Q: What does r2SCAN+rVV10 give for tantalum diselenide (TaSe₂) (No. 186)?
A: The imaginary part of the interband dielectric function at 0.5 eV is 11, the imaginary part of the interband dielectric function at 0.75 eV is 13, the imaginary part of the interband dielectric function at 1 eV is 16, the imaginary part of the interband dielectric function at 1.25 eV is 15, the imaginary part of the interband dielectric function at 1.5 eV is 9.8 and the imaginary part of the interband dielectric function at 2 eV is 3.8.

Task: estimate the DFT-r2SCAN result for ScRh₄In₃ (No. 139).
Answer: imaginary part of the interband dielectric function at 0.5 eV 31, imaginary part of the interband dielectric function at 0.75 eV 22, imaginary part of the interband dielectric function at 1 eV 21, imaginary part of the interband dielectric function at 1.25 eV 23, imaginary part of the interband dielectric function at 1.5 eV 21 and imaginary part of the interband dielectric function at 2 eV 18

Task: estimate the DFT-r2SCAN result for ScMg₅Pd₆ (No. 10).
Answer: imaginary part of the interband dielectric function at 3 eV 8.4 and imaginary part of the interband dielectric function at 5 eV 5.1

Task: estimate the DFT-r2SCAN result for BaSrRh4Sn2 (P-6m2).
Answer: imaginary part of the interband dielectric function at 3 eV 10 and imaginary part of the interband dielectric function at 5 eV 3.0

Q: What does DFT-r2SCAN give for Ru₆PdP₄ (No. 187)?
A: The imaginary part of the interband dielectric function at 3 eV is 14 and the imaginary part of the interband dielectric function at 5 eV is 12.

Task: estimate the DFT-r2SCAN result for PdCu₃Au₄ (No. 123).
Answer: imaginary part of the interband dielectric function at 3 eV 8.0 and imaginary part of the interband dielectric function at 5 eV 4.9

Q: What does DFT-r2SCAN give for ErHg (No. 221)?
A: The imaginary part of the interband dielectric function at 3 eV is 13 and the imaginary part of the interband dielectric function at 5 eV is 4.7.

Task: estimate the DFT-r2SCAN result for TbAu₃Al₇ (No. 167).
Answer: imaginary part of the interband dielectric function at 3 eV 22 and imaginary part of the interband dielectric function at 5 eV 7.1

Q: What does DFT-r2SCAN give for PrRhGe3 (I4mm)?
A: The imaginary part of the interband dielectric function at 0.5 eV is 31, the imaginary part of the interband dielectric function at 0.75 eV is 29, the imaginary part of the interband dielectric function at 1 eV is 31, the imaginary part of the interband dielectric function at 1.25 eV is 26, the imaginary part of the interband dielectric function at 1.5 eV is 29 and the imaginary part of the interband dielectric function at 2 eV is 25.

Task: estimate the DFT-r2SCAN result for Sr₃Au₈Sn₃ (No. 58).
Answer: imaginary part of the interband dielectric function at 3 eV 9.7 and imaginary part of the interband dielectric function at 5 eV 5.1

Task: estimate the DFT-r2SCAN result for SrAuZn₂Ge (No. 107).
Answer: imaginary part of the interband dielectric function at 0.5 eV 23, imaginary part of the interband dielectric function at 0.75 eV 15, imaginary part of the interband dielectric function at 1 eV 7.9, imaginary part of the interband dielectric function at 1.25 eV 7.0, imaginary part of the interband dielectric function at 1.5 eV 10 and imaginary part of the interband dielectric function at 2 eV 17

Task: estimate the DFT-r2SCAN result for Y3SnS2 (P-3m1).
Answer: imaginary part of the interband dielectric function at 0.5 eV 54, imaginary part of the interband dielectric function at 0.75 eV 35, imaginary part of the interband dielectric function at 1 eV 30, imaginary part of the interband dielectric function at 1.25 eV 17, imaginary part of the interband dielectric function at 1.5 eV 12 and imaginary part of the interband dielectric function at 2 eV 7.0

Q: What does DFT-r2SCAN give for Au5Sn (P-1)?
A: The imaginary part of the interband dielectric function at 3 eV is 7.8 and the imaginary part of the interband dielectric function at 5 eV is 5.6.

Q: What does DFT-r2SCAN give for Ni6Sb (R-3m)?
A: The imaginary part of the interband dielectric function at 0.5 eV is 108, the imaginary part of the interband dielectric function at 0.75 eV is 54, the imaginary part of the interband dielectric function at 1 eV is 37, the imaginary part of the interband dielectric function at 1.25 eV is 25, the imaginary part of the interband dielectric function at 1.5 eV is 19 and the imaginary part of the interband dielectric function at 2 eV is 17.

Task: estimate the DFT-r2SCAN result for Fe3Al4 (I4/mmm).
Answer: imaginary part of the interband dielectric function at 0.5 eV 18, imaginary part of the interband dielectric function at 0.75 eV 18, imaginary part of the interband dielectric function at 1 eV 18, imaginary part of the interband dielectric function at 1.25 eV 18, imaginary part of the interband dielectric function at 1.5 eV 19 and imaginary part of the interband dielectric function at 2 eV 20

Q: What does DFT-r2SCAN give for LaY3Al2 (Pmc21)?
A: The imaginary part of the interband dielectric function at 3 eV is 12 and the imaginary part of the interband dielectric function at 5 eV is 5.1.

Q: What does DFT-r2SCAN give for Nb₅AlAs₂ (No. 140)?
A: The imaginary part of the interband dielectric function at 3 eV is 17 and the imaginary part of the interband dielectric function at 5 eV is 11.

Task: estimate the r2SCAN+rVV10 result for LaIn2Sb (P4/mmm).
Answer: imaginary part of the interband dielectric function at 3 eV 12 and imaginary part of the interband dielectric function at 5 eV 6.2

Q: What does DFT-r2SCAN give for Pd₈AlSi₂ (No. 12)?
A: The imaginary part of the interband dielectric function at 0.5 eV is 70, the imaginary part of the interband dielectric function at 0.75 eV is 44, the imaginary part of the interband dielectric function at 1 eV is 23, the imaginary part of the interband dielectric function at 1.25 eV is 18, the imaginary part of the interband dielectric function at 1.5 eV is 17 and the imaginary part of the interband dielectric function at 2 eV is 17.

Task: estimate the DFT-r2SCAN result for Ca2Pd4Zn3 (Cmce).
Answer: imaginary part of the interband dielectric function at 3 eV 8.6 and imaginary part of the interband dielectric function at 5 eV 4.6

Q: What does r2SCAN+rVV10 give for SnBi (No. 44)?
A: The imaginary part of the interband dielectric function at 3 eV is 5.5 and the imaginary part of the interband dielectric function at 5 eV is 4.3.

Q: What does DFT-r2SCAN give for Ti₄Co₃Zn (No. 47)?
A: The imaginary part of the interband dielectric function at 3 eV is 24 and the imaginary part of the interband dielectric function at 5 eV is 7.7.

Q: What does DFT-r2SCAN give for Ba4SrNb3O12 (Im-3m)?
A: The imaginary part of the interband dielectric function at 0.5 eV is 0.10, the imaginary part of the interband dielectric function at 0.75 eV is 0.00, the imaginary part of the interband dielectric function at 1 eV is 0.20, the imaginary part of the interband dielectric function at 1.25 eV is 1.5, the imaginary part of the interband dielectric function at 1.5 eV is 1.0 and the imaginary part of the interband dielectric function at 2 eV is 0.01.

Q: What does DFT-r2SCAN give for SrMg₂Al₂ (No. 139)?
A: The imaginary part of the interband dielectric function at 3 eV is 16 and the imaginary part of the interband dielectric function at 5 eV is 2.3.